Compound; Space group; Theory; Remark; Formation energy per atom [eV atom⁻¹]
trigonal CaSn₂Se₃; P3̄m1, No. 164; r2SCAN+SOC; -; -1.00
tetragonal CaIrGe₃; I4mm, No. 107; r2SCAN meta-GGA; -; -0.53
rhombohedral ordered Cs₂S₀.₅Te₀.₅; R3̄m, No. 166; DFT (PBEsol); -; -1.03
tetragonal CaPtGeH; P4/nmm, No. 129; HSE06 hybrid DFT; doubtful: it includes the strain energy of another functional's geometry; -0.71
tetragonal V₃Mo₂; I4/mmm, No. 139; HSE06 hybrid DFT; -; -0.11
TmBi2S4Br; P4/mmm; DFT (PBEsol); -; -0.82
trigonal LaHfNbO₆; P3̄1c, No. 163; DFT-LDA; doubtful: it includes the strain energy of another functional's geometry; -3.57
hexagonal HfPt₂Ga; P6₃/mmc, No. 194; r2SCAN meta-GGA; -; -1.08
tetragonal ZrTiCu; I4mm, No. 107; PET-OMat-S (machine-learned potential); -; -0.11
tetragonal Mn₂Pd₃Cu; P4/mmm, No. 123; DFT-LDA; doubtful: it includes the strain energy of another functional's geometry; -0.04
W3Ta; Pm-3n; r2SCAN meta-GGA; -; 0.13
hexagonal VMoS₂Se₂; P6̄m2, No. 187; DFT (PBEsol); doubtful: it includes the strain energy of another functional's geometry; -0.82
cubic Fr₂LuAgBr₆; Fm3̄m, No. 225; PET-MAD-S 1.6 (machine-learned potential); -; -1.88
tetragonal MgZnGe₂As₄; I4̄, No. 82; PBEsol+D3(BJ); -; -0.10
orthorhombic Na₂Pd₃Se₄; Fmmm, No. 69; DFT (PBEsol); -; -0.57
CrZnAl2; I-4m2; optPBE-vdW; -; -0.07
hexagonal Hf₂Ta₃NbN₆; P6̄m2, No. 187; PET-OMAD-S (machine-learned potential); -; -1.50
In2Ga2P3Bi; R3m; HSE06 hybrid DFT; doubtful: it includes the strain energy of another functional's geometry; -0.24
tetragonal Zr₅TaSi₄; P4/m, No. 83; HSE06 hybrid DFT; -; -0.95
trigonal Hf₂TiSe₆; P3̄m1, No. 164; r2SCAN+D3(BJ); -; -1.45
orthorhombic AuAgCu; Imm2, No. 44; SevenNet-l3i5 (machine-learned potential); doubtful: it relaxed to a cell whose proportions differ from the given one's by over 8%; 0.01
monoclinic Ga₂STe₂; Cc, No. 9; r2SCAN+SOC; doubtful: it includes the strain energy of another functional's geometry; -0.52
cubic ReGa; P2₁3, No. 198; r2SCAN meta-GGA; -; 0.15
cubic ZrIrAuIn; F4̄3m, No. 216; TM; -; -0.46